(11-20) Al2B3P4As surface (R3m, No. 160), 5.2 Å thick film; HISS (remark: doubtful: the cells may differ in a second way, such as a distortion that only some of them made, so their differences needn't come from the stated change); ionization energy 5.62 eV
Sc2InAl2N5 (Imm2), (010) surface, 8.8 Å film; r²SCAN+D3(BJ)-ATM; ionization energy 4.29 eV